| Crystal | Space group | Method | Remark | Result |
|---|---|---|---|---|
| intermetallic Zr6MoIn | R-3 | r2SCAN meta-GGA | - | interband part of Im ε(ω) at a photon energy of 3 eV 17; interband part of Im ε(ω) at a photon energy of 5 eV 9.3 |
| NaLiNbCl6 | P-31c | HSE06 hybrid DFT | - | max abs(m) in Nb atomic spheres 0.64 μB |
| intermetallic LaAu2Zn2 | P4/nmm | r2SCAN meta-GGA | elastically unstable | density 10.7 g cm⁻³ |
| intermetallic Sc4Ni2RhCu | R-3m | r2SCAN meta-GGA | - | real part of the dielectric function at 633 nm -3.2; ε″(633 nm) 7.8 |
| Cr2RhIr5 | Amm2 | r2SCAN meta-GGA | - | shortest Cr–Ir bond length 2.65 angstrom; shortest Cr–Rh bond length 2.65 angstrom |
| cadmium zinc selenide (CdZnSe2) | P3m1 | r2SCAN+rVV10 | - | band-gap shift per unit pressure 39.3 meV/GPa; computed bandgap volume deformation potential αV -2.30 eV; computed direct-gap volume deformation potential aV -2.30 eV; K 58.4 GPa |
| intermetallic TiNb3Mo4 | Pmmm | r2SCAN meta-GGA | - | C11 335 GPa; C12 153 GPa; C13 150 GPa; C22 274 GPa; C23 204 GPa; C33 284 GPa |
| intermetallic Cu7Ag | P4/mmm | r2SCAN meta-GGA | - | Cu 3d PDOS at EF (states/eV/Cu atom) 0.10; Ag 4d PDOS at EF (states/eV/Ag atom) 0.063 |